bare (0001)-oriented ruthenium surface, surface Ru atom (bonded to 9 Ru, and to C of the adsorbate; 0.1 Å above the adsorbate-free surface's top heavy atom; one of 2 alike) beside reacted GaEt3 (split into C2H5Ga (on Ru) and 2 × C2H5 (on Ru)), θ = 0.99 nm⁻² by r²SCAN ΔSCF on r²SCAN+rVV10 geometries (remark: its lab check passed, but had no case like this; other products may be lower) → Ru 3d5/2 XPS peak position on a Fermi-referenced binding-energy scale calibrated with one measured line 279.76 eV, binding energy offset of the ruthenium 3d5/2 photoemission peak from the substrate's own peak -0.23 eV, Ru 3d5/2 BE shift from the substrate line (initial-state part only) -0.18 eV, relaxation contribution to the Ru 3d5/2 chemical shift with respect to the substrate peak -0.05 eV
bare, unpassivated (110) RuAl, surface Ru atom (bonded to H, 6 Al and 4 Ru, and to C of the adsorbate; 0.1 Å above the adsorbate-free surface's top heavy atom; one of 2 alike) beside intact adsorbed (2,4-dimethylpentadienyl)(ethylcyclopentadienyl)ruthenium, θ = 1.00 nm⁻² by RPBE ΔSCF on r²SCAN+rVV10 geometries (remark: its lab check passed, but had no case like this; partly dissociated, with a bond stretched by over 18%; its calibration, in a metal, may not carry over) → Ru 3d5/2 XPS peak position on a Fermi-referenced binding-energy scale calibrated with one measured line 278.81 eV